Calculated properties

With DFT-HSE06, we obtain for As replacing In near the interface of HfO2 on In-terminated InAs(001) (3.5 Å into the InAs from interface 2, the lower cation-terminated (001) face of InAs against HfO2, at a site bonded to 4 As) (remark: one site in one model; one charge is only metastable; this method missed its lab check; includes rebonding) a vertical CTL from q = +1 to q = 0 with respect to the InAs VBM of 0.70 eV, a relaxation energy after the vertical transition from charge +1 to 0 of 0.25 eV, a vertical CTL from q = 0 to q = +1 with respect to the InAs VBM of 0.08 eV, a relaxation energy after the vertical transition from charge 0 to +1 of 0.38 eV and a mass-weighted displacement ΔQ between charge states +1 and 0 of 15.2 amu^½ Å.